Compound & Space group & Functional & Remark & Result \\
\hline
F-43m ZnS(110) on Ia-3 Y2O3(110) & - & r²SCAN+rVV10 with HSE06 band edges & - & band offset VBM(ZnS) − VBM(Y2O3) 1.67 eV; band offset CBM(ZnS) − CBM(Y2O3) -0.606 eV \\
hexagonal LaSeF (0001)/cubic BeSe (111)A junction & - & r²SCAN+rVV10 with HSE06 band edges & - & band offset VBM(LaSeF) − VBM(BeSe) -0.0468 eV; band offset CBM(LaSeF) − CBM(BeSe) -0.935 eV \\
R-3c Cr2O3(10-11) on Fm-3m YN(100) & - & r²SCAN+rVV10 with HSE06 band edges & - & band offset VBM(Cr2O3) − VBM(YN) -1.13 eV; band offset CBM(Cr2O3) − CBM(YN) 2.35 eV \\
Fe7Al & I4/mmm & r²SCAN+rVV10 & - & DFT (r2SCAN+rVV10) work of adhesion to the aluminum (001) surface 4.19 J m⁻²; r2SCAN+rVV10 wetting ratio with Al(001) 1.71 \\
LaTi/a-ZrO2 & - & DFT-r2SCAN & a learned potential made the glass & Φ_m of the separated electrode 2.80 eV; unrelaxed work of adhesion 3.94 J m⁻² \\
BaIn6Sn(102) & P4/mmm & DFT-r2SCAN & perhaps lowered by a distortion & γ_surf 0.47 J m⁻² \\
cubic TiIr3 (100) deposited on tetragonal Cu2ZnGeSe4 (001) & - & r²SCAN+rVV10 & - & shortest nearest-neighbour distance across the interface 2.57 Å; dipole-induced potential shift at the interface 0.357 eV \\
MgS/ZnxCd1−xS (x = 0.4375) grown on GaAs(001) & - & HSE06 with spin–orbit coupling & - & band offset CBM(Zn0.4375Cd0.5625S) − CBM(MgS) -1.12 eV; band offset VBM(MgS) − VBM(Zn0.4375Cd0.5625S) -0.909 eV; calculated energy gap of MgS 4.53 eV; calculated energy gap of Zn0.4375Cd0.5625S 2.51 eV \\